rev-vdW-DF2 gives the reaction MoO2Br2* + Si* → MoO2Br* + SiBr* on Si-terminated tetragonal MoSi2(112) precovered with 12.1 O per nm² (cell cross-section 1.24 nm^2) (remark: this method puts whole depositions too far uphill; the surface itself rearranges; the layer rearranges into a higher form than its reference, and a lower one may exist; it may split as it lands; the layer has a lower arrangement that the search missed; may include a further rebuilding of the surface) a reaction energy (each species adsorbed separately) of -0.04 eV.
scalar-relativistic MP2 predicts that an isolated system of one neutral rubidium atom and one neutral yttrium atom (spin-polarized (unrestricted), lowest state found) (remark: unlike r2SCAN's) has a net number of unpaired spins (0.3 Å apart) of 2, a net number of unpaired spins (0.9 Å apart) of 0.00, a net number of unpaired spins (1.2 Å apart) of 2, a net number of unpaired spins (1.3 Å apart) of 2, a net number of unpaired spins (1.4 Å apart) of 2 and a net number of unpaired spins (1.5 Å apart) of 2.
r2SCAN predicts that an In atom (with a share of the trapped electrons; neighbours O at 2.15, 2.17, 2.19 and 2.36 Å; nearest metal In at 3.11 Å; 3.06 Å from the defect) at interstitial H (charge -1; as a hydroxyl; nearest metals Zn at 2.4 Å, In at 2.6 Å, In at 2.7 Å, In at 2.7 Å and In at 2.8 Å) in a-In–Ga–Zn–O with cation ratio In:Ga:Zn = 5:1:3 (remark: such values missed their lab check, which had only other elements; a learned potential made the glass; it may ionize in a larger cell; metals trap two of the electrons, and in HSE06 such forms are almost never as stable as charge +1; the sign means little, as η is near 1) has a quadrupole coupling C_Q of ¹¹⁵In of 145 MHz and a field-gradient asymmetry η of 0.92.
r2SCAN on HSE06 geometries gives In-site Co in bixbyite indium oxide (space group #206) (q = +1, S = 1/2, 6-fold coordinated In site with a mean O–In distance of 2.18 Å, approximate S₆ symmetry) a net spin on all the Co atoms of 1.04 electrons, a net spin on all the In atoms of 0.01 electrons and a net spin on all the O atoms of -0.06 electrons.
LDA gives polar orthorhombic (Pca21) HfO₂ with Sn on 6.25% of the cation sites (0 GPa, one Hf₃₀Sn₂O₆₄ quasirandom supercell, spatially uniform +P to −P switching, tetragonal pathway) (remark: the same calculation in r2SCAN+rVV10 missed its lab check; real films switch at far lower fields) an intrinsic coercive field from the path's steepest slope (forward) of 17.7 MV/cm and an intrinsic coercive field from the path's steepest slope (backward) of 19.2 MV/cm.
vdW-DF2 predicts that EtCOOH adsorbed on bare θ-TaN(0001), ending in Ta (coverage 1.12 per nm², reacted: split into C3H5 (on Ta), O (on Ta) and OH (on Ta), 2 C-O bonds opened) (remark: the same calculation in r2SCAN+rVV10 missed its lab check; the surface is metastable, as it has a lower form; other products may be lower) has a reactive adsorption energy from the gas (negative if exothermic) of -7.22 eV.
RPBE//rev-vdW-DF2 gives SiF₃N(CH₃)₂* → N(CH₃)₂* + SiF₃* on Si-terminated IrSi(011) (b < a < c) (remark: not checked against measurements) a reaction energy (each species adsorbed separately) of -0.88 eV.
r2SCAN predicts that a Si dangling bond (backed by two N and one O) with As in place of the Si near the interface of SiO2 on Si3N4 (0.7 Å from interface 2 on the amorphous Si₃N₄ side) (remark: one site in one model; not checked against measurements) has a passivation reaction energy (negative if exothermic) exchanging atoms with grey As and Si (Fermi level at mid-gap of amorphous Si3N4) of 1.19 eV.
r2SCAN+rVV10 gives Ga₀.₇₅Sc₀.₂₅N with 12.5% cation-site Y doping in the layered-hexagonal (h-BN-type) phase, layers held planar (relaxed lattice parameters and positions (zero stress), one Ga₃₀Sc₁₂Y₆N₄₈ SQS, no configurational averaging) a volume per cation site of 24.56 Å³ and a c/a ratio of 1.324.
r2SCAN gives an O atom (bonded to 1 In and 4 Zn; to 4 Zn without the defect; 2.51 Å from the defect) at interstitial H (charge -1; as H on metal; nearest metals Zn at 1.6 Å, Zn at 1.9 Å, Zn at 2.4 Å, Zn at 2.4 Å and Zn at 2.9 Å) in a-In-Zn-O (cation ratio In:Zn = 1:5) (remark: not checked against measurements; a learned potential made the glass; usually not the lowest form at this charge; without the cell's charged background, about 0.2 eV higher per unit of positive charge; with the core hole its sign may differ) an initial-state O 1s binding-energy shift (relative to its element's mean in the defect-free film) of -0.25 eV and an initial-state O 1s binding-energy shift (relative to the same atom without the defect) of -0.32 eV.
BEEF-vdW on rescaled rev-vdW-DF2 geometries predicts that C migration at Ru(0001) (toward the bulk) (carbon coverage 1.7 nm⁻², from the most favorable site on the surface to the most favorable one at most 2.15 Å beneath it) has an overall barrier (without zero-point energy) of 1.53 eV.
r2SCAN+rVV10 predicts that the reaction O-SiH3* + H → O-SiH2* + H2 (hydrogen abstraction by a radical; following O-H* + SiH3(NiPr2) → O-SiH3* + HNiPr2; the grafted Si is bonded to one O of the surface) on OH-terminated α-cristobalite SiO₂(101) with 4.9 OH nm⁻² as single silanols (slab area 1.63 nm² per cell) (remark: no other adsorption site was searched) has a zero-point correction to the adsorption energy before reaction of 0.03 eV.
PBEsol on r2SCAN+rVV10 geometries predicts that the Ca₃Hf₂O₇ member of the Ruddlesden-Popper homologous series ((001) film at +2% biaxial strain, space group Cmc21, the ideal Ruddlesden-Popper cell's axes a ≤ b) (remark: this method missed its lab check) has an optical permittivity along a of 4.22, an optical permittivity along b of 4.22 and an optical permittivity along c of 4.11.
r2SCAN+rVV10 gives scandium-doped ZrO₂ in the polar Pca2_1 phase, Sc on 6.25% of cation sites with compensating V_O on 1.56% of O sites (epitaxial constraint: polar phase (001), biaxial strain -2%, orientation of lowest energy for this phase, 1 SQS, Zr₃₀Sc₂O₆₃) a volume per cation site of 33.77 Å³ and a mean in-plane stress (positive if tensile) of -1.3 GPa.
rev-vdW-DF2//r2SCAN+rVV10 gives the reaction Ru(EtCp)2 → C14H17Ru* + H* (by C-H scission; Ru(EtCp)2 = bis(ethylcyclopentadienyl)ruthenium) at a full inhibitor layer of 1,3-dimethylimidazol-2-ylidene (bound by IMe → C5H7N2* + ½ H2; 3.4 per nm²) on clean (111) surface of copper (simulation cell cross-section 1.48 nm²) (remark: not checked against measurements; an unconfirmed saddle; the inhibitors move aside, over an unknown barrier) a transition-state energy (relative to the separated reactants) of 2.04 eV, an activation barrier (from the adsorbed state) of 2.65 eV and a shift of the transition-state energy by the inhibitor (inhibited less uninhibited surface, each at its best site) of 1.70 eV.
HSE06 on r2SCAN+rVV10 geometries gives the InSe monolayer supported on a polar α-In₂Se₃-like Ga₂Te₃ monolayer (InSe (1×1) on the four-coordinate face of the polar monolayer (1×1), the latter strained to match and polarized toward the interface) (remark: not checked against measurements) a conduction band offset (InSe's edge minus the polar layer's) of -0.169 eV and a conduction band edge of InSe relative to the vacuum below the polar layer of -4.955 eV.